Calculated properties

When a vacuum-separated HfO2 (100) slab containing 8 cation planes and constructed from the tetragonal structure (space group P42/nmc) (both surfaces with 2 × (2 F in place of one O) per 37 Å² cell each, indexed to a 3.6 Å × 3.6 Å × 5.2 Å cell) is calculated with r2SCAN+rVV10 (remark: not checked against measurements; it may have no barrier to the lower form; only metastable), the average bond length in cation layer 1 from the surface (averaged over both surfaces) is 2.049 Å, the average bond length in cation layer 2 from the surface (averaged over both surfaces) is 2.139 Å, the average bond length in cation layer 3 from the surface (averaged over both surfaces) is 2.152 Å and the average bond length in cation layer 4 from the surface (averaged over both surfaces) is 2.145 Å. When a free-standing (001) slab of polar orthorhombic (Pca21) ZrO2 with 8 cation layers (polar direction c, O → 2 F exchanges at a density of 2 per 27 Å² per surface, face signs follow the as-cut polarization) is calculated with r2SCAN+rVV10 (remark: not checked against measurements; the film left that phase as it relaxed, and what it became depends on the search), the average bond distance in metal layer 1 counting from the positively polarised surface is 2.095 Å, the average bond distance in metal layer 2 counting from the positively polarised surface is 2.130 Å, the average bond distance in metal layer 3 counting from the positively polarised surface is 2.127 Å, the average bond distance in metal layer 4 counting from the positively polarised surface is 2.127 Å, the average bond distance in metal layer 5 counting from the positively polarised surface is 2.127 Å and the average bond distance in metal layer 6 counting from the positively polarised surface is 2.127 Å. We ran r2SCAN+rVV10 on a freestanding (11-20)-oriented film of wurtzite AlN (P63mc, 10 cation layers thick) (lattice relaxed parallel to the surface, original as-cut areas, both faces bare) (remark: not checked against measurements) and found that its average bond length in cation layer 1 from the surface (averaged over both surfaces) is 1.807 Å, its average bond length in cation layer 2 from the surface (averaged over both surfaces) is 1.885 Å, its average bond length in cation layer 3 from the surface (averaged over both surfaces) is 1.896 Å, its average bond length in cation layer 4 from the surface (averaged over both surfaces) is 1.890 Å and its average bond length in cation layer 5 from the surface (averaged over both surfaces) is 1.890 Å. We ran r2SCAN+rVV10 on a free-standing (112) film of 8 cation layers cut from anatase (I41/amd) TiO2 (bare) (remark: not checked against measurements) and found that its average bond length in cation layer 1 from the surface (averaged over both surfaces) is 1.855 Å, its average bond length in cation layer 2 from the surface (averaged over both surfaces) is 1.938 Å, its average bond length in cation layer 3 from the surface (averaged over both surfaces) is 1.944 Å and its average bond length in cation layer 4 from the surface (averaged over both surfaces) is 1.944 Å.